Ru2Al3 (I4/mmm), antisite disorder, long-range order parameter 0.00, where 1 is ordered and 0 random by DFT (PBEsol) (remark: the lattice partly rebuilt itself on relaxing; a cell changed shape, which a film might not allow) → crystal density 6.66 g/cm^3, relative volume difference from the pristine crystal with the same number of sites (uncertain by 0.5 percentage points or more) 4.7 %
CoSi2 (Fm-3m), randomly placed Si atoms on Co sites, 5.8 per 100 lattice sites, or 17% of the Co sites by DFT (PBEsol) → crystal density 4.66 g/cm^3, relative volume difference from the pristine crystal with the same number of sites (uncertain by 0.5 percentage points or more) 4.2 %
Hf0.5Zr0.5O2:Al (12.5 cat%) in the monoclinic P21/c phase with compensating V_O on 3.12% of sites, in-plane cell vectors of the polar phase's (001) plane scaled by -2% biaxial strain, own orientation of lowest energy, one special quasi-random Hf14Zr14Al4O62 cell by r2SCAN+rVV10 → crystal density 7.705 g/cm^3, effective phonon frequency of the polar modes 351 cm^-1
amorphous Nb2O5, over 5 cells of 105 atoms by r2SCAN+rVV10 (remark: a learned potential made the glass) → density 4.39 g/cm³
MoSi2 (I4/mmm), randomly placed Si vacancies, 12.2 per 100 lattice sites, or 18% of the Si sites by DFT (PBEsol) (remark: the lattice partly rebuilt itself on relaxing; a cell changed shape, which a film might not allow; not fully relaxed) → crystal density 6.22 g/cm^3, relative volume difference from the pristine crystal with the same number of sites (uncertain by 0.5 percentage points or more) -4.8 %
polar orthorhombic (Pca21) Hf0.5Zr0.5O2 with Y on 6.25% of the cation sites and Ta on 6.25% of the cation sites, (001) film at 0% biaxial strain, one quasi-random Hf14Zr14Y2Ta2O64 cell by r2SCAN+rVV10 → crystal density 8.231 g/cm^3, effective phonon frequency of the polar modes 304 cm^-1
polar orthorhombic (space group No. 29, Pca2_1) HfO2 containing W on 6.25% of cation sites and compensating cation-site vacancies on 3.12% of cation sites, zero stress, one Hf29W2O64 special quasirandom structure (SQS) by r2SCAN+rVV10 → crystal density 10.359 g/cm^3, effective phonon frequency of the polar modes 303 cm^-1
zinc- and zirconium-codoped wurtzite GaN, with 16.7% and 16.7% of cation sites occupied, respectively, (0001) thin film under -2% biaxial strain, one quasirandom Ga32Zn8Zr8N48 supercell by r2SCAN+rVV10 → crystal density 6.112 g/cm^3, ω_eff,⊥ of the polar phonons (⊥ c) 533 cm^-1, ω_eff,∥ of the polar phonons (∥ c) 467 cm^-1